* Co2FeNi3 (P4mm, No. 99): EAM (force field) Hill-averaged shear modulus GH 67.18 GPa, Hill-averaged Young's modulus 177.7 GPa, stiffness matrix element C11 288.8 GPa, stiffness matrix element C12 66.87 GPa, stiffness matrix element C13 146.4 GPa, stiffness matrix element C33 203.6 GPa
* SnPt2S6 (C2/m): PET-OMAD-S+D3(BJ) (machine-learned potential) (remark: doubtful: it relaxed to a cell whose proportions differ from the given one's by over 8%) Hill-averaged shear modulus GH 27.43 GPa, Hill-averaged Young's modulus 70.08 GPa, νH 0.277
* S3Sb2Y4 (P-6m2, No. 187): PBEsol (remark: doubtful: differences from other cells or methods may come from unequal k-meshes, smearings or other settings) Hill-averaged shear modulus GH 29.38 GPa, Hill-averaged Young's modulus 76.62 GPa, stiffness matrix element C11 100.1 GPa, stiffness matrix element C12 52.13 GPa, stiffness matrix element C13 45.74 GPa, stiffness matrix element C33 98.75 GPa
* CdMgO3Zn (P3m1, No. 156): MACE-MPA-0 (machine-learned potential) Hill-averaged shear modulus GH 32.48 GPa, Hill-averaged Young's modulus 87.83 GPa, stiffness matrix element C11 150.8 GPa, stiffness matrix element C12 69.62 GPa, stiffness matrix element C13 66.41 GPa, stiffness matrix element C33 188.3 GPa
* HfMo3WZr (R3m, No. 160): SevenNet-0 (machine-learned potential) Hill-averaged shear modulus GH 38.09 GPa, Hill-averaged Young's modulus 107.5 GPa, maximum zone-centre vibrational frequency of the computational cell 225.2 cm-1, excess enthalpy over a mechanical mixture of F-43m HfZrW4 and F-43m HfZrMo4 -1.044 meV atom⁻¹, νH 0.410, longitudinal acoustic velocity (polycrystalline average) 4.742 km s⁻¹
* Ge7Si5 (Cm, No. 8): GFN1-xTB (tight binding) Hill-averaged shear modulus GH 38.23 GPa, Hill-averaged Young's modulus 98.04 GPa, νH 0.282, HV (empirical estimate) 5.772 GPa
* Hf3N4O6Zr3 (Cm, No. 8): MACE-MPA-0 (machine-learned potential) Hill-averaged shear modulus GH 75.25 GPa, Hill-averaged Young's modulus 197.5 GPa, νH 0.312
* CuAu-ordered In0.5Ga0.5P: GFN1-xTB (tight binding) Hill-averaged shear modulus GH 32.53 GPa, Hill-averaged Young's modulus 84.90 GPa, excess enthalpy over a mechanical mixture of F-43m InP and F-43m GaP -126 meV atom⁻¹, νH 0.305, longitudinal acoustic velocity (polycrystalline average) 5.223 km s⁻¹, polycrystalline shear wave velocity 2.767 km s⁻¹
* Ga4PAs2Sb (P-42m): PET-OMat-S (machine-learned potential) Hill-averaged shear modulus GH 37.42 GPa, Hill-averaged Young's modulus 92.23 GPa, stiffness matrix element C11 92.34 GPa, stiffness matrix element C12 38.36 GPa, stiffness matrix element C13 40.54 GPa, stiffness matrix element C33 93.56 GPa
* beta-AlH3: revPBE+D3(BJ) Hill-averaged shear modulus GH 33.24 GPa, Hill-averaged Young's modulus 75.12 GPa, stiffness matrix element C11 71.34 GPa, stiffness matrix element C12 15.09 GPa, stiffness matrix element C44 37.16 GPa
* Pb3S2Se (P-3m1, No. 164): PBEsol Hill-averaged shear modulus GH 32.13 GPa, Hill-averaged Young's modulus 81.40 GPa, stiffness matrix element C11 99.06 GPa, stiffness matrix element C12 30.35 GPa, stiffness matrix element C13 45.31 GPa, stiffness matrix element C33 83.30 GPa
* AgAuCs2O2 (Fmmm, No. 69): SevenNet-l3i5 (machine-learned potential) Hill-averaged shear modulus GH 8.61 GPa, Hill-averaged Young's modulus 22.96 GPa, maximum zone-centre vibrational frequency of the computational cell 503.2 cm-1, excess enthalpy over a mechanical mixture of I4/mmm CsAuO and I4/mmm CsAgO -9.549 meV atom⁻¹, νH 0.333, longitudinal acoustic velocity (polycrystalline average) 2.430 km s⁻¹